Calculated properties

Y4Zr4Bi3Sb (Amm2) by PET-OMat-S (machine-learned potential) => vt (polycrystal) 2.137 km/s, Debye temperature ΘD from the average sound velocity 238.7 K
In9Mg2Sr (P4/mmm, No. 123), neutral antisite In on the Mg sublattice, supercell of 24 atoms by DFT-r2SCAN => mean outward displacement of first-shell atoms from the defect site 0.034 Å, maximum change in position of a host atom 0.060 Å
Ga7P3As2Sb2 (Cm, No. 8), neutral Ga monovacancy (next to 4 Sb), supercell of 42 atoms by DFT-PBEsol => calculated energy gap between occupied and unoccupied states 0.000 eV
GaZn3Pd4Ba2 (P-4m2, No. 115), neutral Zn monovacancy (4-fold site), supercell of 30 atoms by DFT-HSE06 => average DOS within approximately ±0.4 eV of the Fermi level 0.366 states/eV per atom
AlIn2As3 (10-10) (P-3m1, No. 164), 6.8 Å thick by DFT-r2SCAN (remark: doubtful: it includes the strain energy of another functional's geometry) => γ_surf 0.41 J/m²
CuAuSr2 (0 1 0) (P21/m, No. 11), 8.9 Å thick by HSEsol+SOC => work function φ 2.79 eV
LaFeSn3 (I4mm) by DFT-PBEsol => K0 82 GPa
Mo2WNb3 (0 1 0) (Cm, No. 8), 6.4 Å thick by BEEF-vdW => calculated energy band gap 0.00 eV